Simulation summary

HBr adsorbed on Si-terminated tetragonal MoSi2(112) | rev-vdW-DF2 (remark: this method missed its lab check) | binding energy to the surface (negative if bound): -0.30 eV
polar orthorhombic (Pca21) Hf0.5Zr0.5O2 with Ce on 6.25% of the cation sites, clamped to the polar phase's (001) plane at -2% biaxial strain, in its own lowest orientation, one quasi-random Hf15Zr15Ce2O64 cell | DFT-LDA (remark: not checked against measurements) | energy above the polar Pca2_1 film: -24.4 meV per formula unit
Ne + Hf system (two neutral atoms in free space), lowest-energy electronic solution found, vs. two non-interacting atoms | scalar-relativistic r2SCAN (remark: not checked against measurements; lacks spin-orbit coupling, which matters here) | interatomic potential at 0.8 Å: 190.7 eV | interatomic potential at 0.9 Å: 117.9 eV | interatomic potential at 1 Å: 75.31 eV | interatomic potential at 1.1 Å: 48.71 eV | interatomic potential at 1.2 Å: 31.47 eV | interatomic potential at 1.3 Å: 20.25 eV
CF₂ on a clean germanium (100) surface, p(2×2) reconstruction with asymmetric (buckled) dimers, adsorbed as the whole molecule, 0.78 per square nanometre | RPBE-D3//r2SCAN+rVV10 (remark: the same calculation in r2SCAN+rVV10 missed its lab check) | ΔE_ads (negative means binding): -1.32 eV
corundum (Al₂O₃), Zr_Al-Hᵢ complex, C3-symmetric defect with net charge 0 | DFT (r2SCAN) | bond length r(H–Zr) in the defect centre: 1.727 Å | total spin moment m_spin: 0 μ_B
InGaZnO₄ quenched into the amorphous state at 3 K ps⁻¹, O atom (bonded to 3 In and 1 Ga at 1.84 to 2.31 Å), defect-free, melt-quenched sample 8 | HSE06 on r2SCAN geometries (remark: such values missed their lab check; a learned potential made the glass) | C_Q(¹⁷O): 2.42 MHz
gaseous ReH2⁺, cation of: rhenium dihydride | ωB97M-V//ωB97X-D3(BJ) | spin multiplicity of the ground state: 5
a-GaZnO (Ga:Zn = 5:1), metal atom (of those within 4 Å) whose 1s level changes most at an O vacancy (charge +2) | r2SCAN ΔSCF (remark: not checked against measurements; a learned potential made the glass; some sites include a lasting rearrangement of the glass) | Ga 2p ΔBE spread (1σ over the 7 selected sites that are Ga): 0.47 eV
Ru(0001) (clean surface), reaction Ru(cymene)(chd) → C16H21Ru* + H* (by C-H scission; Ru(cymene)(chd) = (1,3-cyclohexadiene)(p-cymene)ruthenium) at a full inhibitor layer of acetylacetone (enol) (bound by Hacac → C5H7O2* + ½ H2; 2.5 per nm²), 1.57 nm² supercell, gas pressure 10 Pa | transition-state theory on optB88-vdW//r2SCAN+rVV10 (remark: not checked against measurements; the inhibitors move aside, over an unknown barrier; with estimated vibrations) | Arrhenius Ea of the reaction from the adsorbed state at 250 °C: 1.74 eV | log10(k/s⁻¹) from the adsorbed state at 250 °C: -4.5 | base-10 logarithm of the reactive sticking coefficient, 250 °C: -12.7
Co adatom formation via Co(CH₃CH(CH₃)NC(CH₂)NCH(CH₃)CH₃)* → Co* + CH₃CH(CH₃)NC(CH₂)NCH(CH₃)CH₃* on the Si-terminated (111) face of CoSi₂ | rev-vdW-DF2 (remark: the saddle has no imaginary mode on a rigid slab; DFT didn't follow the whole path; the saddle is mainly another motion than the bond's breaking) | length of the breaking Co-C bond in the transition state: 2.02 Å | Bader charge on the adsorbate in the transition state (net): -1.04 e | ΔZPE‡ (forward): 0.00 eV
Hf₀.₅Zr₀.₅O₂ in space group Pca2₁ (No. 29), (011) film, biaxial strain ε = -2%, one quasi-random cation arrangement in a Hf₁₆Zr₁₆O₆₄ cell | r2SCAN+rVV10 | V per cation: 32.79 Å3 | mean displacement of the anions along the polar axis from the cubic fluorite positions: 0.298 Å | mean biaxial stress (tension positive): -7.9 GPa
C [No. 227], In_C center, net charge -1 per defect, number density 1 x 10^20/cm^3, scattering by free charge carriers excluded | HSE06 (partly with r2SCAN force constants) + T-matrix and Boltzmann transport (remark: the same calculation in r2SCAN missed its lab check on dopants that give free carriers; from a small supercell, whose images affect the defect strongly) | lattice thermal conductivity κL at 300 K in the mass-only approximation for defect scattering: 571 W/(m·K) | phonon thermal conductivity at 300 K with defect-induced force-constant changes but no mass difference: 960 W/(m·K)
NiAl(110) + 8.7 O/nm² (adsorbed on the bare surface), removal of one surface atom as Ni(g), 0.92 nm^2 surface supercell | r2SCAN+rVV10 (remark: not checked against measurements; a rebuilt layer, which a real surface needn't reach; an upper bound; r2SCAN+rVV10's magnetism here may be an artefact) | E_removal (easiest site found, any ligands from the surface): 4.52 eV
hydroxylated rutile SnO2(110), with 4.7 terminal OH and 4.7 bridging OH per nm², after replacing 7.0 OH per nm² by Cl, 1.29 nm^2 surface supercell | r2SCAN+rVV10 (remark: from a provisional projection; sensitive to the slab's thickness) | ⟨ICOHP⟩ of Cl–Sn bonds, added Cl bound to 1 Sn: -5.45 eV | avg. Cl-Sn bond order from ICOBI, added Cl on 1 Sn: 0.73
a-InZnO (In:Zn = 1:1), O atom (bonded to 2 In and 2 Zn; 3.09 Å from the defect) at interstitial H (charge -1; as H on metal; nearest metals Zn at 1.7 Å, Zn at 1.8 Å, In at 2.2 Å, Zn at 3.3 Å and Zn at 3.3 Å) | DFT (r2SCAN) (remark: such values missed their lab check; a learned potential made the glass; usually not the lowest form at this charge; includes a lasting rearrangement of the glass) | C_Q(¹⁷O): 3.25 MHz | EFG asymmetry parameter η: 0.89
P-4m2 Si₃Ge doped with 1.5×10²¹ cm⁻³ Ga (12.5% of the Ge sites), neutral dopants arranged periodically in an ordered alloy, fixed undoped r2SCAN cell, without spin-orbit interaction | HSE06 on r2SCAN geometries (remark: this method missed its lab check) | calculated ΔEg (undoped host, same hole density, jellium background): -0.002 eV | m*_opt (undoped host + jellium, same hole concentration): 0.374 m_0 | unscreened Drude plasma frequency of the pure host with equivalent jellium-compensated hole doping: 2.36 eV
amorphous 2:1:1 indium-gallium-zinc oxide, In atom (bonded to 5 O; 3.20 Å from the defect) at interstitial H (charge +1; as a hydroxyl; nearest metals Zn at 2.6 Å, In at 2.6 Å, In at 2.6 Å, Zn at 3.0 Å and Ga at 3.0 Å) | LAK on r2SCAN geometries (remark: such values missed their lab check, which had only other elements; a learned potential made the glass) | quadrupole coupling constant C_Q of ¹¹⁵In: -312 MHz
gas-phase reaction AlH2(EtCp) → AlH2(cyclo[C(CH2)CHCHCHCH]) + CH3 | a collision-limit estimate on r2SCAN-D4//PBE0-D3(BJ) with Lindemann falloff (remark: not checked against measurements) | common logarithm of an upper bound to k in s⁻¹ at 300 °C, N₂ bath gas at 100 Pa: -7.0
2H-MoTe₂ [No. 194], Si_Mo center | hybrid DFT (HSE06) | shortest Si–Te separation, defect charge +1: 2.59 Å | silicon displacement from the lattice site in the +1 charge state: 1.17 Å | shortest Si–Te separation, defect charge 0: 2.60 Å | silicon displacement from the lattice site in the 0 charge state: 1.00 Å | shortest Si–Te separation, defect charge -1: 2.59 Å | silicon displacement from the lattice site in the -1 charge state: 0.93 Å
α-cristobalite SiO2(101) with 4.9 single silanols per nm², In atom (in C6H19HfInN3O2; bonded to 2 O and N, and to 2 O of the surface) of the adsorbed product of the step In-O-H* + Hf(NMe2)4 → In-O-Hf(NMe2)3* + HNMe2 (earlier: InMe3 binds at O-H and loses Me as CH4, then H2O replaces the grafted group's Me with OH, releasing CH4 (twice)), coverage 0.61 per nm² | r2SCAN+rVV10 (remark: the product may have lower forms) | d_min(In–O): 2.03 Å | longest In–O bond: 2.13 Å | r(In-N): 2.33 Å | minimum In–O bond distance to the substrate: 2.00 Å | max. In-O bond length (adsorbate-substrate): 2.38 Å | height along the surface normal, measured from the adsorbate-free slab's topmost heavy atom: 1.1 Å
aqueous cleavage of the Ge-N bond of Ge(OH)3-NHGeH3 (a cluster model of germanium oxynitride) by HCl, associative mechanism, 3 additional explicit waters, preformed etchant complex at 1 mol/L | ωB97M-V/SMD//B3LYP-D4 (remark: this method missed its lab check) | overall free-energy barrier ΔG‡ (25 °C, largest climb from the reactants or any earlier minimum): 39.0 kJ/mol | lg(k/s⁻¹) per bond from Eyring theory at 25 °C and c(preassociated etchant) = 1 mol/L: 6.0
S-atom loss on electron ionization of gaseous VS₂ (products: VS⁺ + S + 2 e⁻) | ωB97M-V//ωB97X-D3(BJ) (remark: not checked against measurements; unsure, as CCSD(T) disagrees; spin-contaminated) | thermodynamic energy threshold E_thr at 0 K: 11.36 eV
Ir [No. 225], under uniaxial tension along [211], all other stress components relaxed | DFT (r2SCAN) | effective elastic modulus of the slowest sound wave at tensile strain ε = 5%: 141.8 GPa
gaseous Mn(CO), name: carbonylmanganese | ωB97M-V//ωB97X-D3(BJ) (remark: not checked against measurements) | vertical IP: 7.54 eV
one Ag atom on free-standing pristine monolayer h-BN, at 6% biaxial tension | rev-vdW-DF2 on r2SCAN+rVV10 geometries (remark: not checked against measurements) | penetration barrier through the sheet from the landing site: 6.32 eV
polar orthorhombic ZrO₂ (Pca2₁) with N on 3.12% of anion sites, charge-compensated by vacancies on 1.56% of O sites, Zr₃₂O₆₁N₂ cell at its equilibrium lattice parameters | DFT-LDA (remark: not checked against measurements) | orientationally averaged ε∞: 5.59
HfF₄ (100) surface, ligand transfer F* + SiCl2(CH3)2 → Cl* + SiFCl(CH3)2, which hands Cl to a top Hf atom (originally bonded to 6 F), 1.52 nm^2 surface supercell | r2SCAN+rVV10 (remark: not checked against measurements) | E_ads before reaction (negative = bound): -0.96 eV | reaction energy from the separated reactants to the separated products: -0.23 eV | energy of reaction from the isolated reactants to the adsorbed products, without desorption: -0.94 eV | energy to desorb the gaseous product: 0.71 eV
CH₃Cl* → CH₃* + Cl* step on the Ni-terminated δ-Ni₂Si(100) slab (axes b < a < c) | harmonic transition-state theory on optB88-vdW//rev-vdW-DF2 (remark: the same calculation in rev-vdW-DF2 missed its lab check on barriers) | lg(k_fwd/s⁻¹) at 200 °C: 5.2 | lg(k_fwd/s⁻¹) at 300 °C: 6.4 | lg(k_fwd/s⁻¹) at 400 °C: 7.3 | log10 of the site-normalized backward rate constant in s⁻¹ at unit coverages, 300 °C: -1.8 | log10 of the reaction probability per gas-surface collision at 300 °C: -2.1
SiCl₄ + SiH₂I₂ → SiCl₃I + SiH₂ClI (gas-phase ligand exchange) | ωB97M-V//ωB97X-D3(BJ) (remark: not checked against measurements) | H(products) − H(reactants) at 298 K: 6.4 kJ/mol | reaction Gibbs free energy (T = 100 °C, p = 1 bar): -0.6 kJ/mol | reaction Gibbs free energy (T = 200 °C, p = 1 bar): -2.4 kJ/mol | reaction Gibbs free energy (T = 300 °C, p = 1 bar): -4.3 kJ/mol | reaction Gibbs free energy (T = 400 °C, p = 1 bar): -6.1 kJ/mol
He + Rh system (two neutral atoms in free space), most stable electronic state found | scalar-relativistic r2SCAN | energy of the HOMO with the atoms 0.3 Å apart: -4.93 eV | energy of the HOMO with the atoms 0.35 Å apart: -5.02 eV | energy of the HOMO with the atoms 0.4 Å apart: -4.81 eV | energy of the HOMO with the atoms 0.45 Å apart: -4.61 eV | energy of the HOMO with the atoms 0.5 Å apart: -4.47 eV | energy of the HOMO with the atoms 0.6 Å apart: -4.29 eV
native-oxide model for ruthenium consisting of a disordered RuO₂ layer on Ru(0001) with 3.8 OH per square nanometre, reaction O-H* + HfCl4 → O-HfCl3* + HCl at a full inhibitor layer of acetylacetone (enol) (bound by Hacac + OH* → C5H7O2* + H2O; 2.5 per nm²), 1.57 nm² supercell, gas pressure 10 Pa | transition-state theory on rev-vdW-DF2//r2SCAN+rVV10 (remark: not checked against measurements; from a constrained structure, not a true saddle; its electronic state is in doubt; one patch of a glass that a learned potential made; the true top may be higher; with estimated vibrations) | Arrhenius Ea of the reaction from the adsorbed state at 250 °C: 0.63 eV | log10(k/s⁻¹) from the adsorbed state at 250 °C: 7.1 | base-10 logarithm of the reactive sticking coefficient, 250 °C: 0.0
amorphous InGaZnO₄ capped with amorphous SiO₂ (model no. 2), Zn atom (bonded to 1 N at 1.93 Å and 3 O at 1.99 to 2.18 Å; bonded to the added N; 2.1 Å into the amorphous InGaZnO4 from the interface) at N on O's site with added H (charge 0; 0.6 Å into the amorphous InGaZnO4 from the interface) in a stack | r2SCAN ΔSCF on HSE06 geometries (remark: atoms' shifts narrowly missed their lab check; one small model of the interface) | Zn 2p core-level shift (CLS) referenced to the same atom in the defect-free cell: 0.01 eV